Simulation summary

The (010) surface of Ca7Mn16BeAs16 (Pm) was studied in r2SCAN, where its ionization potential (IP) equals 4.03 eV. Within r2SCAN, the (101) surface plane of K₃HgInS₄ (potassium mercury indium sulfide) (P2₁2₁2₁, No. 19) is found to have an ionization potential (IP) of 4.25 eV. The (311) surface plane of Sr₂AlNbO₆ (strontium aluminum niobium oxide) (Fm3̄m, No. 225) was studied in r2SCAN, where its ionization potential (IP) equals 5.16 eV. Within r2SCAN, the (103) surface plane of CaF₈H₄K₂ (P4/nnc, No. 126) is found to have an ionization potential (IP) of 8.73 eV. The (100) surface plane of CuCr₂O₇ (copper chromium oxide) (C2/c, No. 15) was studied in r2SCAN+U+rVV10, where its ionization potential (IP) equals 8.48 eV. Within r2SCAN, the (0001) surface plane of PbMg₃Ti₄O₁₂ (lead magnesium titanium oxide) (R3̄, No. 148) is found to have an ionization potential (IP) of 5.51 eV. The (0001) surface of W2SeS3 (P63/mmc) was studied in r2SCAN, where its ionization potential (IP) equals 5.49 eV. Within r2SCAN, the (110) surface of La3Cu3Sb4 (I-43d) is found to have an ionization potential (IP) of 4.47 eV. Within r2SCAN, the (010) surface plane of CuS₂SeThTl (Cmcm, No. 63) is found to have an ionization potential (IP) of 4.53 eV. Within r2SCAN+U, the (101̄4) surface plane of CaVO₂ (calcium vanadium oxide) (R3̄m, No. 166) is found to have an ionization potential (IP) of 1.93 eV. The (11-1) surface of Na2C2O4 (P21/c) was studied in r2SCAN+rVV10, where its ionization potential (IP) equals 6.15 eV. The (001) surface plane of Ag₈Al₆F₃₂InTc (P1̄, No. 2) was studied in r2SCAN, where its ionization potential (IP) equals 3.51 eV. The (001) surface plane of Cs₄ZnSe₃ (cesium zinc selenide) (P2₁/m, No. 11) was studied in r2SCAN, where its ionization potential (IP) equals 2.67 eV. Within r2SCAN, the (101̄0) surface plane of WN₂ (tungsten nitride) (P6₄22, No. 181) is found to have an ionization potential (IP) of 6.33 eV. The (0001) surface plane of 1T-S₂Ti was studied in r2SCAN+D4, where its ionization potential (IP) equals 6.08 eV. The (001) surface plane of ordered Cs₁.₅Na₀.₅Cd₂Te₃ (F222, No. 22) was studied in r2SCAN+rVV10, where its ionization potential (IP) equals 3.19 eV.